Simulation summary

At the rVV10 level, SnGeSeTe (P21/m) (-1% uniaxial strain along [010]) shows a lowest zone-centre optic mode frequency (negative when imaginary) of 25.49 cm-1.
According to DFT (LDA), Ti (P6/mmm, hexagonal) has a lowest zone-centre optic mode frequency (negative when imaginary) of 134.4 cm-1.